First-principles data

r²SCAN+rVV10 gives a shorted capacitor of wurtzite Al0.67Sc0.33N (0001) between Ti-ended TiN(111) electrodes (8 cation planes thick, ordered alloy with zigzag chains of the rarer cation, rock-salt TiN strained to fit the film, abrupt single-domain model, with Al in place of all the outermost cations at its top interface, polarized away from the top interface) (remark: not checked against measurements; the electrode is strained by up to 5.6%) a fraction of the bulk out-of-plane polarization retained at the center of the film of 107 %.
r²SCAN+rVV10 gives a shorted MIM structure with cobalt-terminated CoAl(001) plates and a (001)-oriented P4mm PbTiO₃ insulator (16 cation layers, TiO₂ below, PbO above, CsCl-type CoAl lattice-matched to the film, abrupt interfaces, monodomain, polarization oriented away from the top interface) (remark: not checked against measurements; carriers spilled into the film in r2SCAN+rVV10, so barriers and fields reflect a pinned band edge, not the interface) a fraction of the bulk out-of-plane polarization retained at the center of the film of 85 %.
r²SCAN+rVV10 gives a ferroelectric o-phase (Pca21) Hf₀.₅Zr₀.₅O₂ (001) layer between two grounded Ti-terminated TiN (111) contacts (8 cation planes thick, ordered alloy, rock-salt TiN strained to fit the film, abrupt single-domain model, polarization counted from cubic fluorite, with Sc in place of all the outermost cations and 1/2 O removed for each outermost cation at its top interface, polarized away from the top interface) (remark: not checked against measurements; the film became distorted at an interface) a fraction of the bulk out-of-plane polarization retained at the center of the film of 70 %.
r²SCAN+rVV10 predicts that a ferroelectric o-phase (Pca21) ZrO₂ (001) layer between two grounded Ti-terminated TiN (111) contacts (8 cation planes thick, rock-salt TiN strained to fit the film, abrupt single-domain model, polarization counted from cubic fluorite, with 1/2 F added for each outermost cation at its top interface, polarized away from the top interface) (remark: not checked against measurements; a band edge is near the Fermi level in r2SCAN+rVV10, so carriers may spill into the film) has a fraction of the bulk out-of-plane polarization retained at the center of the film of 88 %.
r²SCAN+rVV10 gives an orthorhombic (Pca2_1) ZrO₂(001) ferroelectric capacitor with W(110) electrodes at zero bias (8 cation planes thick, bcc W strained to fit the film, abrupt single-domain model, polarization counted from cubic fluorite, with 1 O removed for each outermost cation at its top interface, polarized away from the top interface) (remark: not checked against measurements) a fraction of the bulk out-of-plane polarization retained at the center of the film of 111 %.
r²SCAN+rVV10 gives FE Hf₀.₅Zr₀.₅O₂(111) (Pca2_1) between (111)-oriented platinum plates with no voltage across them (6 cation planes thick, ordered alloy, fcc Pt strained to fit the film, abrupt single-domain model, polarization counted from cubic fluorite, with Y in place of all the outermost cations and 1/2 O removed for each outermost cation at its top interface, polarized toward the top interface) (remark: not checked against measurements; an electrode reconstructed) a fraction of the bulk out-of-plane polarization retained at the center of the film of 112 %.
r²SCAN+rVV10 gives a shorted capacitor of tetragonal (P4mm) PbZr0.5Ti0.5O3 (001) between Al(001) electrodes (16 cation planes thick, ending in (Zr,Ti)O2 below and PbO above, ordered alloy, fcc Al strained to fit the film, abrupt single-domain model, polarized toward the top interface) (remark: not checked against measurements; an electrode reconstructed; carriers spilled into the film in r2SCAN+rVV10, so barriers and fields reflect a pinned band edge, not the interface) a fraction of the bulk out-of-plane polarization retained at the center of the film of 108 %.
r²SCAN+rVV10 predicts that a short-circuited VN(001)/PbZr₀.₅Ti₀.₅O₃(001)/VN(001) heterostructure with PbZr₀.₅Ti₀.₅O₃ in the tetragonal P4mm phase (17 cation planes thick, ending in PbO, ordered alloy, rock-salt VN strained to fit the film, abrupt single-domain model) (remark: not checked against measurements; carriers spilled into the film in r2SCAN+rVV10, so barriers and fields reflect a pinned band edge, not the interface) has a fraction of the bulk out-of-plane polarization retained at the center of the film of 105 %.
r²SCAN+rVV10 gives a shorted capacitor of wurtzite Al0.67Sc0.33N (0001) between Mo(110) electrodes (8 cation planes thick, ordered alloy with zigzag chains of the rarer cation, bcc Mo strained to fit the film, abrupt single-domain model, with 1 N removed and 1 O added for each outermost cation at its top interface, polarized toward the top interface) (remark: not checked against measurements) a fraction of the bulk out-of-plane polarization retained at the center of the film of 99 %.